Simulation summary

amorphous InGaZnO4 (cooled at 3 K/ps), O atom (of a hydroxyl; neighbours Ga at 1.95 Å (which has 5 O), In at 2.14 Å (6 O); H at 0.982 Å; 0.98 Å from the defect) at interstitial H (charge +1; as a hydroxyl; nearest metals Ga at 2.3 Å, Ga at 2.7 Å, In at 2.8 Å, Zn at 2.9 Å and In at 3.0 Å), 1 eV broadening, energy scale calibrated to ZnO's measured peak / r²SCAN with half a core hole (remark: such values missed their lab check; a learned potential made the glass; includes a lasting rearrangement of the glass) / E_onset (O K-edge, σ = 0.25 Mb): 533.32 eV / intensity-weighted mean energy of the O K-edge absorption (528–548 eV): 540.36 eV / oxygen K-edge absorption peak energy (1st of 3 peaks): 534.9 eV / energy position of oxygen K-edge XANES peak 2 of 3: 539.1 eV / O K-edge absorption peak energy (3rd of 3 peaks): 540.8 eV
amorphous mixed oxide of indium, gallium and zinc in the atomic proportions 4:1:1, mean spectrum of 8 random O atoms, defect-free quenched configuration #2, spectral broadening 1 eV, measured ZnO peak used as the energy calibration standard / r²SCAN with a full core hole (remark: such values missed their lab check; a learned potential made the glass) / E_onset (O K-edge, σ = 0.25 Mb): 531.82 eV / intensity-weighted mean energy of the O K-edge absorption (528–548 eV): 538.43 eV / oxygen K-edge absorption peak energy (1st of 2 peaks): 534.6 eV / energy position of oxygen K-edge XANES peak 2 of 2: 536.7 eV
a-InZnO (In:Zn = 1:1), O atom (neighbours Zn at 2.06 Å (which has 4 O), Zn at 2.07 Å (5 O), In at 2.07 Å (5 O), In at 2.19 Å (5 O); 2.52 Å from the defect) at an O vacancy (charge +2; the missing O was bonded to 3 In and 1 Zn; nearest metals Zn at 2.1 Å, In at 2.4 Å, In at 2.6 Å, In at 2.7 Å and Zn at 2.8 Å), convolved with a 1 eV broadening function, energies calibrated on the observed peak of ZnO / r²SCAN with half a core hole (remark: such values missed their lab check; a learned potential made the glass) / E_onset (O K-edge, σ = 0.25 Mb): 531.51 eV / intensity-weighted mean energy of the O K-edge absorption (528–548 eV): 538.59 eV / oxygen K-edge absorption peak energy (1st of 4 peaks): 534.7 eV / energy position of oxygen K-edge XANES peak 2 of 4: 538.6 eV / O K-edge absorption peak energy (3rd of 4 peaks): 542.6 eV / X-ray absorption peak energy E_p (O K edge, 4th of 4 peaks): 545.8 eV
a-InGaO (In:Ga = 1:1), O atom (of a hydroxyl; neighbours Ga at 2.04 Å (which has 5 O), In at 2.09 Å (6 O); H at 0.982 Å; 0.98 Å from the defect) at interstitial H (charge +1; as a hydroxyl; nearest metals In at 2.7 Å, Ga at 2.7 Å, In at 2.7 Å, Ga at 2.8 Å and In at 2.9 Å), convolved with a 1 eV broadening function, energies calibrated on the observed peak of ZnO / r²SCAN with half a core hole (remark: such values missed their lab check; a learned potential made the glass; includes a lasting rearrangement of the glass) / E_onset (O K-edge, σ = 0.25 Mb): 532.83 eV / intensity-weighted mean energy of the O K-edge absorption (528–548 eV): 540.34 eV / oxygen K-edge absorption peak energy (1st of 4 peaks): 533.7 eV / energy position of oxygen K-edge XANES peak 2 of 4: 537.0 eV / O K-edge absorption peak energy (3rd of 4 peaks): 539.3 eV / X-ray absorption peak energy E_p (O K edge, 4th of 4 peaks): 542.2 eV
amorphous mixed oxide of indium, gallium and zinc in the atomic proportions 1:1:2, mean spectrum of 8 random O atoms, defect-free quenched configuration #1, spectral broadening 1 eV, measured ZnO peak used as the energy calibration standard / r²SCAN with half a core hole (remark: such values missed their lab check; a learned potential made the glass) / E_onset (O K-edge, σ = 0.25 Mb): 531.91 eV / intensity-weighted mean energy of the O K-edge absorption (528–548 eV): 538.90 eV / O K-edge absorption peak energy (single peak): 537.6 eV
amorphous Ga2O3 (a-Ga2O3), O atom (neighbours Ga at 1.87 Å (which has 4 O), Ga at 1.91 Å (4 O), Ga at 1.93 Å (5 O); 2.3 Å from the defect) at an O vacancy (charge +2; the missing O was bonded to 3 Ga; nearest metals Ga at 2.0 Å, Ga at 2.1 Å, Ga at 2.7 Å, Ga at 3.0 Å and Ga at 3.0 Å), convolved with a 1 eV broadening function, energies calibrated on the observed peak of ZnO / LAK with a full core hole on r²SCAN geometries (remark: such values missed their lab check; a learned potential made the glass) / E_onset (O K-edge, σ = 0.25 Mb): 532.96 eV / intensity-weighted mean energy of the O K-edge absorption (528–548 eV): 538.64 eV / oxygen K-edge absorption peak energy (1st of 3 peaks): 534.2 eV / energy position of oxygen K-edge XANES peak 2 of 3: 537.2 eV / O K-edge absorption peak energy (3rd of 3 peaks): 544.1 eV
amorphous mixed oxide of indium, gallium and zinc in the atomic proportions 3:1:2, O atom (neighbours In at 2.10 Å (which has 5 O), In at 2.19 Å (5 O), In at 2.20 Å (6 O), In at 2.22 Å (6 O)), defect-free quenched configuration #1, spectral broadening 1 eV, measured ZnO peak used as the energy calibration standard / LAK with a full core hole on r²SCAN geometries (remark: such values missed their lab check; a learned potential made the glass) / E_onset (O K-edge, σ = 0.25 Mb): 531.63 eV / intensity-weighted mean energy of the O K-edge absorption (528–548 eV): 538.42 eV / oxygen K-edge absorption peak energy (1st of 3 peaks): 533.3 eV / energy position of oxygen K-edge XANES peak 2 of 3: 539.1 eV / O K-edge absorption peak energy (3rd of 3 peaks): 546.9 eV
amorphous In-Ga-Zn oxide (In:Ga:Zn = 5:1:6), O atom (neighbours In at 2.08 Å (which has 5 O), Ga at 2.09 Å (5 O), In at 2.12 Å (5 O), Zn at 2.14 Å (5 O)), defect-free, quenched sample 4, 1 eV broadening, energy scale calibrated to ZnO's measured peak / LAK with a full core hole on r²SCAN geometries (remark: such values missed their lab check; a learned potential made the glass) / E_onset (O K-edge, σ = 0.25 Mb): 532.02 eV / intensity-weighted mean energy of the O K-edge absorption (528–548 eV): 538.39 eV / oxygen K-edge absorption peak energy (1st of 4 peaks): 534.5 eV / energy position of oxygen K-edge XANES peak 2 of 4: 538.1 eV / O K-edge absorption peak energy (3rd of 4 peaks): 539.9 eV / X-ray absorption peak energy E_p (O K edge, 4th of 4 peaks): 544.6 eV
amorphous mixed oxide of indium, gallium and zinc in the atomic proportions 3:1:1, O atom (neighbours Ga at 1.82 Å (which has 5 O), Zn at 1.93 Å (4 O), In at 2.11 Å (5 O); 2.78 Å from the defect) at an O vacancy (charge +2; the missing O was bonded to 2 In and 1 Zn; nearest metals In at 2.6 Å, In at 2.6 Å, Zn at 2.9 Å, Ga at 3.1 Å and In at 3.5 Å), convolved with a 1 eV broadening function, energies calibrated on the observed peak of ZnO / r²SCAN with half a core hole (remark: such values missed their lab check; a learned potential made the glass; includes a lasting rearrangement of the glass) / E_onset (O K-edge, σ = 0.25 Mb): 531.26 eV / intensity-weighted mean energy of the O K-edge absorption (528–548 eV): 539.11 eV / oxygen K-edge absorption peak energy (1st of 3 peaks): 534.8 eV / energy position of oxygen K-edge XANES peak 2 of 3: 537.2 eV / O K-edge absorption peak energy (3rd of 3 peaks): 543.6 eV
amorphous mixed oxide of indium, gallium and zinc in the atomic proportions 2:1:1, O atom (of a hydroxyl; neighbours Zn at 2.02 Å (which has 4 O), Zn at 2.09 Å (5 O), In at 2.17 Å (6 O); H at 0.996 Å; 1.0 Å from the defect) at interstitial H (charge +1; as a hydroxyl; nearest metals Zn at 2.4 Å, In at 2.6 Å, Zn at 2.6 Å, Ga at 2.7 Å and In at 2.8 Å), convolved with a 1 eV broadening function, energies calibrated on the observed peak of ZnO / r²SCAN with a full core hole (remark: such values missed their lab check; a learned potential made the glass; includes a lasting rearrangement of the glass) / E_onset (O K-edge, σ = 0.25 Mb): 533.49 eV / intensity-weighted mean energy of the O K-edge absorption (528–548 eV): 539.69 eV / oxygen K-edge absorption peak energy (1st of 3 peaks): 535.5 eV / energy position of oxygen K-edge XANES peak 2 of 3: 539.0 eV / O K-edge absorption peak energy (3rd of 3 peaks): 541.9 eV
amorphous In-Ga-Zn oxide (In:Ga:Zn = 10:1:1), O atom (neighbours In at 2.09 Å (which has 5 O), In at 2.15 Å (5 O), In at 2.31 Å (5 O), In at 2.51 Å (5 O); 2.47 Å from the defect) at an O vacancy (charge +2; the missing O was bonded to 4 In; nearest metals In at 2.2 Å, In at 2.5 Å, In at 2.6 Å, In at 2.6 Å and In at 3.7 Å), 1 eV broadening, energy scale calibrated to ZnO's measured peak / r²SCAN with half a core hole (remark: such values missed their lab check; a learned potential made the glass) / E_onset (O K-edge, σ = 0.25 Mb): 531.02 eV / intensity-weighted mean energy of the O K-edge absorption (528–548 eV): 538.03 eV / oxygen K-edge absorption peak energy (1st of 3 peaks): 533.2 eV / energy position of oxygen K-edge XANES peak 2 of 3: 537.4 eV / O K-edge absorption peak energy (3rd of 3 peaks): 545.3 eV
amorphous mixed oxide of indium, gallium and zinc in the atomic proportions 4:2:3, mean spectrum of 8 random O atoms, defect-free quenched configuration #1, spectral broadening 1 eV, measured ZnO peak used as the energy calibration standard / LAK with a full core hole on r²SCAN geometries (remark: such values missed their lab check; a learned potential made the glass) / E_onset (O K-edge, σ = 0.25 Mb): 531.65 eV / intensity-weighted mean energy of the O K-edge absorption (528–548 eV): 538.54 eV / oxygen K-edge absorption peak energy (1st of 2 peaks): 533.6 eV / energy position of oxygen K-edge XANES peak 2 of 2: 538.4 eV
amorphous In-Ga-Zn oxide (In:Ga:Zn = 1:2:1), O atom (neighbours Ga at 1.84 Å (which has 4 O), Ga at 1.92 Å (4 O), Zn at 2.03 Å (4 O); 2.14 Å from the defect) at an O vacancy (charge 0; the missing O was bonded to 1 In, 2 Ga and 1 Zn; nearest metals Ga at 1.6 Å, In at 1.7 Å, Ga at 2.1 Å, Zn at 2.5 Å and Zn at 3.6 Å), 1 eV broadening, energy scale calibrated to ZnO's measured peak / r²SCAN with a full core hole (remark: such values missed their lab check; a learned potential made the glass) / E_onset (O K-edge, σ = 0.25 Mb): 531.61 eV / intensity-weighted mean energy of the O K-edge absorption (528–548 eV): 538.92 eV / oxygen K-edge absorption peak energy (1st of 3 peaks): 533.0 eV / energy position of oxygen K-edge XANES peak 2 of 3: 537.2 eV / O K-edge absorption peak energy (3rd of 3 peaks): 543.8 eV
amorphous In-Ga-Zn oxide (In:Ga:Zn = 5:1:3), O atom (neighbours Zn at 1.96 Å (which has 4 O), In at 2.17 Å (6 O), In at 2.26 Å (6 O), In at 2.28 Å (6 O)), defect-free, quenched sample 1, 1 eV broadening, energy scale calibrated to ZnO's measured peak / r²SCAN with a full core hole (remark: such values missed their lab check; a learned potential made the glass) / E_onset (O K-edge, σ = 0.25 Mb): 531.82 eV / intensity-weighted mean energy of the O K-edge absorption (528–548 eV): 538.14 eV / oxygen K-edge absorption peak energy (1st of 3 peaks): 533.7 eV / energy position of oxygen K-edge XANES peak 2 of 3: 538.7 eV / O K-edge absorption peak energy (3rd of 3 peaks): 542.6 eV
amorphous mixed oxide of indium, gallium and zinc in the atomic proportions 2:1:2, mean spectrum of 8 random O atoms, defect-free quenched configuration #1, spectral broadening 1 eV, measured ZnO peak used as the energy calibration standard / r²SCAN with a full core hole (remark: such values missed their lab check; a learned potential made the glass) / E_onset (O K-edge, σ = 0.25 Mb): 531.84 eV / intensity-weighted mean energy of the O K-edge absorption (528–548 eV): 538.52 eV / oxygen K-edge absorption peak energy (1st of 2 peaks): 534.5 eV / energy position of oxygen K-edge XANES peak 2 of 2: 537.8 eV
a-InGaO (In:Ga = 3:1), O atom (neighbours In at 2.11 Å (which has 6 O), In at 2.17 Å (6 O), In at 2.17 Å (6 O)), defect-free quenched configuration #4, spectral broadening 1 eV, measured ZnO peak used as the energy calibration standard / LAK with a full core hole on r²SCAN geometries (remark: such values missed their lab check; a learned potential made the glass) / E_onset (O K-edge, σ = 0.25 Mb): 531.50 eV / intensity-weighted mean energy of the O K-edge absorption (528–548 eV): 538.07 eV / oxygen K-edge absorption peak energy (1st of 2 peaks): 533.3 eV / energy position of oxygen K-edge XANES peak 2 of 2: 538.3 eV
amorphous mixed oxide of indium, gallium and zinc in the atomic proportions 1:3:6, O atom (neighbours Zn at 1.90 Å (which has 4 O), Zn at 1.92 Å (4 O), Zn at 2.14 Å (4 O), In at 2.15 Å (5 O)), defect-free quenched configuration #4, spectral broadening 1 eV, measured ZnO peak used as the energy calibration standard / r²SCAN with a full core hole (remark: such values missed their lab check; a learned potential made the glass) / E_onset (O K-edge, σ = 0.25 Mb): 532.25 eV / intensity-weighted mean energy of the O K-edge absorption (528–548 eV): 538.46 eV / oxygen K-edge absorption peak energy (1st of 3 peaks): 533.8 eV / energy position of oxygen K-edge XANES peak 2 of 3: 536.7 eV / O K-edge absorption peak energy (3rd of 3 peaks): 545.8 eV
amorphous mixed oxide of indium, gallium and zinc in the atomic proportions 1:1:4, O atom (neighbours Zn at 2.01 Å (which has 4 O), Zn at 2.03 Å (4 O), In at 2.14 Å (5 O), In at 2.22 Å (5 O)), defect-free quenched configuration #1, spectral broadening 1 eV, measured ZnO peak used as the energy calibration standard / r²SCAN with a full core hole (remark: such values missed their lab check; a learned potential made the glass) / E_onset (O K-edge, σ = 0.25 Mb): 531.92 eV / intensity-weighted mean energy of the O K-edge absorption (528–548 eV): 538.05 eV / oxygen K-edge absorption peak energy (1st of 2 peaks): 535.6 eV / energy position of oxygen K-edge XANES peak 2 of 2: 543.0 eV
amorphous mixed oxide of indium, gallium and zinc in the atomic proportions 2:2:1, O atom (neighbours In at 2.08 Å (which has 5 O), In at 2.13 Å (5 O), In at 2.13 Å (6 O)), defect-free quenched configuration #1, spectral broadening 1 eV, measured ZnO peak used as the energy calibration standard / LAK with a full core hole on r²SCAN geometries (remark: such values missed their lab check; a learned potential made the glass) / E_onset (O K-edge, σ = 0.25 Mb): 531.02 eV / intensity-weighted mean energy of the O K-edge absorption (528–548 eV): 538.23 eV / oxygen K-edge absorption peak energy (1st of 3 peaks): 532.4 eV / energy position of oxygen K-edge XANES peak 2 of 3: 536.9 eV / O K-edge absorption peak energy (3rd of 3 peaks): 543.3 eV
amorphous In2O3, O atom (neighbours In at 2.13 Å (which has 5 O), In at 2.15 Å (6 O), In at 2.23 Å (6 O), In at 2.35 Å (6 O)), defect-free, quenched sample 1, 1 eV broadening, energy scale calibrated to ZnO's measured peak / LAK with a full core hole on r²SCAN geometries (remark: such values missed their lab check; a learned potential made the glass) / E_onset (O K-edge, σ = 0.25 Mb): 531.55 eV / intensity-weighted mean energy of the O K-edge absorption (528–548 eV): 538.02 eV / oxygen K-edge absorption peak energy (1st of 2 peaks): 533.5 eV / energy position of oxygen K-edge XANES peak 2 of 2: 536.5 eV